Calculated properties

compound; space group; case; functional; result
Mn5Si3-type Zr5Si3; P63/mcm; Nb substituting for Zr (8-fold site), 1 in 20; SCAN+rVV10; density of states within about 0.4 eV of the Fermi level 0.489 states/eV per atom
intermetallic Nb2CrMn3Ru6; C2/m; -; SevenNet-l3i5 (machine-learned potential); "transverse speed of sound in a polycrystal 2.472 km/s; elastic Debye temperature 341.0 K"
Sn4Bi2P (tin bismuth phosphide); R-3m; neutral native Sn interstitial, 28-atom cell; r2SCAN meta-GGA; largest shift of a host atom 0.916 Å
intermetallic PtPdSn4; P4/mmm; Au substituting for Pt, 1 in 4; DFT-LDA; density of states within about 0.4 eV of the Fermi level 0.407 states/eV per atom